Simulation summary

According to PW6B95-D3(BJ)//ωB97X-D3(BJ) (ωB97X-V for some structures), an intermediate complex in the gas-phase oxidative addition reaction of Ru(C6H6) with H2 yielding RuH2(C6H6) (triplet PES, product bonds already made and reactant bonds still in place) (remark: not checked against measurements) has an enthalpy minus the summed enthalpies of the isolated reactants, all at 298 K of -70.7 kJ mol⁻¹.